Computed values

According to DFT-PBEsol, hexagonal Ga2Pt3Sr in P6/mmm has a phonon-limited resistivity at 300 K of 10 μΩ cm.

At the DFT-PBEsol level, orthorhombic FeCaOS in Cmc21 shows a net moment of 0.0 μB/atom.

According to DFT (r2SCAN), tetragonal InNaTl2F6 in I4/m (remark: doubtful) has a hole mass (harmonic mean over directions) of 2.223 m_e.

According to DFT (LDA), monoclinic Zr4Si3Ge5 in Cm (remark: doubtful: it includes the strain energy of another functional's geometry) has an energy of mixing from ZrSi2 and ZrGe2 in the Cmcm structure of 15.62 meV/atom.

According to optB86b-vdW, TiTaW4 in Cmmm has a density of states within about 0.2 eV of the Fermi level of 0.675 states/eV per atom.

According to WC, monoclinic Na2TeSOF4 in Cm has a theoretical smallest direct gap of 2.124 eV.

At the DFT (LDA) level, Rb2Ca2H4ClF in I4/mmm shows a theoretical smallest direct gap of 2.439 eV.

At the hybrid DFT (HSE06) level, orthorhombic CuLa3Ge3 in Imm2 shows a lowest optical phonon at the zone centre (negative if imaginary) of 56.54 cm⁻¹.